Computed values

With transition-state theory on r2SCAN+rVV10 (no better than guessing on published processes), we obtain for the initial uptake of trimethylaluminium with no inhibitor on clean Ru(0001) compared with amorphous Al₂O₃ with an OH density of 7.2 nm⁻² (10 Pa precursor partial pressure) (remark: this method missed its lab check on sticking probabilities; first steps on ideal surfaces, not a film's selectivity; one patch of a glass that a learned potential made; the slab has a lower form; this approach missed its lab check on selectivity; uptake on Ru(0001) may be too high) a lg of the substrate-to-substrate uptake rate ratio, Ru(0001) divided by Al₂O₃, T = 150 °C of 0.0, a lg of the substrate-to-substrate uptake rate ratio, Ru(0001) divided by Al₂O₃, T = 250 °C of 0.0 and a lg of the substrate-to-substrate uptake rate ratio, Ru(0001) divided by Al₂O₃, T = 350 °C of 0.0.